DFT results

NF3 adsorbed on dried amorphous SiO2, with strained, exposed Si and 1.4 free OH per nm², coverage 0.69 per nm², reacted: split into NOF (with O from the surface, unbound) and 2 × F (on Si), 2 F-N bonds opened / r2SCAN+rVV10 (remark: this method missed its lab check; one small patch, and a learned potential made the glass; the surface is metastable, as it has a lower form; other products may be lower) / adsorption energy of the reacted state relative to the gas-phase molecule (negative if exothermic): -5.43 eV
XeF$_2$ on the Si(100)-(2×1):F surface, one F on every dimer atom, coverage 0.85 per nm², reacted: split into Xe (unbound) and 2 × F (on Si), 2 Xe-F bonds opened / rev-vdW-DF2//r2SCAN+rVV10 (remark: not checked against measurements; other products may be lower) / adsorption energy of the reacted state relative to the gas-phase molecule (negative if exothermic): -6.57 eV
MeSH adsorbed on bare W(110), coverage 0.88 per nm², reacted: split into CH3S (on W) and H (on W), 1 S-H bond opened / vdW-DF2 (remark: the same calculation in r2SCAN+rVV10 missed its lab check; other products may be lower) / adsorption energy of the reacted state relative to the gas-phase molecule (negative if exothermic): -2.33 eV
SnMe(NMe2)3 adsorbed on bare Cu(111), coverage 0.67 per nm², reacted: split into SnC5H15N2 (on Cu) and C2H6N (on Cu), 1 Sn-N bond opened / r2SCAN+rVV10 (remark: this method missed its lab check; other products may be lower) / adsorption energy of the reacted state relative to the gas-phase molecule (negative if exothermic): -2.84 eV
clean p(2×2) Ge(100) with tilted (buckled) surface dimers and adsorbed SF$_4$, coverage 0.78 per nm², reacted: split into SF2 (on Ge) and 2 × F (on Ge), 2 S-F bonds opened / ωB97M-V//r2SCAN+rVV10 (remark: the same calculation in r2SCAN+rVV10 missed its lab check; other products may be lower) / adsorption energy of the reacted state relative to the gas-phase molecule (negative if exothermic): -3.12 eV
GaEt3 adsorbed on Si0.5Ge0.5(100)-(2×1), with one Cl on each dimer atom, coverage 0.82 per nm², reacted: split into GaC4H10Cl (with Cl from the surface, on Cl) and C2H5 (on Ge), 1 Ga-C bond opened / r2SCAN+rVV10 (remark: not checked against measurements; one random arrangement of the alloy; other products may be lower) / adsorption energy of the reacted state relative to the gas-phase molecule (negative if exothermic): -1.58 eV
N$_2$O on clean NiAl(110), coverage 1.08 per nm², reacted: split into N2 (on Ni) and O (on Al and Ni), 1 N-O bond opened / vdW-DF2 (remark: the same calculation in r2SCAN+rVV10 missed its lab check; other products may be lower) / adsorption energy of the reacted state relative to the gas-phase molecule (negative if exothermic): -4.08 eV
SiCl$_4$ on clean monoclinic HfO$_2$(-111), coverage 0.76 per nm², reacted: split into SiCl3 (on Hf and O) and Cl (on Hf), 1 Si-Cl bond opened / ωB97M-V//r2SCAN+rVV10 (remark: not checked against measurements; other products may be lower) / adsorption energy of the reacted state relative to the gas-phase molecule (negative if exothermic): -3.15 eV
HfF$_4$ on O-terminated TiN(111), with a full O layer occupying the next N layer's sites, coverage 1.08 per nm², reacted: split into HfF3 (on O and Ti) and F (on Ti), 1 Hf-F bond opened / vdW-DF2 (remark: not checked against measurements; an idealized termination; other products may be lower) / adsorption energy of the reacted state relative to the gas-phase molecule (negative if exothermic): -1.89 eV